At the GGA-PBE level, Sr2ZnN2 (I4/mmm) (+1% biaxial strain in the (001) plane) shows a computed bandgap energy of 0.88 eV.
According to PBEsol+D3(BJ), GaAl2As3 (P3m1) has a computed bandgap energy of 1.23 eV.
According to GGA-PBEsol, Ti3MoCN3 (Amm2) (-1% biaxial strain in the (001) plane) has a computed bandgap energy of 0.00 eV.
Experimentally, SiC (P63mc) has a band gap of 3.28 eV (4H). At the r²SCAN level, 4H-SiC (started as P63mc (form 1)) shows a computed bandgap energy of 2.59 eV.
According to vdW-DF, InScN2 (Pna21) (-1.2% uniaxial strain along [100]) has a computed bandgap energy of 2.31 eV.
At the PBE0@PBE level, Ga2AlInO6 (R3) (at 2 GPa) shows a computed bandgap energy of 5.13 eV.
At the HSE level, Rb2Ag2SiGeO6 (C2) shows a computed bandgap energy of 2.82 eV.
At the WC level, SiCO4 (P21) (+2.4% biaxial strain in the (001) plane) shows a computed bandgap energy of 5.86 eV.
At the GGA-PBE level, MnIr6Ni5 (P4/mmm) shows a computed bandgap energy of 0.00 eV.
In experiments on unstrained CdP2 (phase not stated), the band gap is 2.02 eV. At the PBE0@PBE level, CdP2 (I4122) (+1.5% shear strain between [110] and [001]) shows a computed bandgap energy of 1.94 eV.
According to HSEsol, PdCdP4 (Pc) (on the lattice of PdZnP4) has a computed bandgap energy of 0.78 eV.
According to GGA-PBE, Bi5As3 (R3m) has a computed bandgap energy of 0.00 eV.